rev-vdW-DF2 run on IrPb₄ (P4/nbm, tetragonal) finished: reflectance at 589 nm = 61.83 %, refractive index at 589 nm = 2.949, extinction coefficient at 589 nm = 3.912, refractive index at 193 nm = 0.687, extinction coefficient at 193 nm = 2.096
r2SCAN+D3(BJ) run on Mo₃S₅Te (Cm, monoclinic), sheet, 1 layer (remark: doubtful) finished: ionization potential = 5.42 eV
r²SCAN run on (001) Ta₂MoO₆ surface (P4₂/mnm, tetragonal), 17.0 Å film finished: mean distance to the nearest neighbour = 1.977 Å, distance between the film's outermost nuclei = 15.82 Å, shortest distance between two atoms = 1.906 Å
PBEsol+DMFT run on (010) LiMnF₄ surface (P2₁/c, monoclinic), 7.0 Å film finished: largest lasting moment of a d shell in the paramagnet = 3.927 μB, largest instantaneous moment of a d shell = 3.980 μB
rMS-RPBEl run on orthorhombic CuGeO₃ (Pmma, orthorhombic), sheet, 2 layers (remark: not the ground state) finished: magnetic moment = 0.20 μB/atom
HSE06 run on WPd3 (Pmmn), (100) surface, 9.0 Å film (remark: doubtful: it includes the strain energy of another functional's geometry) finished: surface energy = 2.04 J/m2
PBEsol+DMFT run on (100) ZrPd₂Au surface (I4/mmm, tetragonal), 4.0 Å film finished: largest lasting moment of a d shell in the paramagnet = 0.014 μB, largest instantaneous moment of a d shell = 0.711 μB, mass enhancement of the quasiparticles = 1.007
HSE06 run on In₂GaSbP₂ (C2/m, monoclinic) finished: volume = 21.5 Å³/atom
r2SCAN+SOC run on Ga2Al2N3As (Cm), neutral Al-on-Ga antisite (site 4 of 4), 32-atom cell finished: density of states within about 0.4 eV of the Fermi level = 0.040 states/eV per atom
PET-OMAD-S (machine-learned potential) run on (112̄0) AgSb₃ surface (R3̄m, rhombohedral), 12.6 Å film (remark: doubtful: the cell's symmetry or starting geometry may have kept it from a lower structure) finished: surface energy = 0.48 J/m2
r²SCAN run on Ge₇C (Pm, monoclinic), point defect P_Ge (site 3 of 7), 1 in 28 finished: substitution energy = 0.01 eV
SOGGA run on (100) CoGe₂ surface (C2/m, monoclinic), 3.6 Å film finished: computed band gap = 0.00 eV [observed: bulk CoGe2 (phase not stated): band gap 0 eV (metallic, no gap)]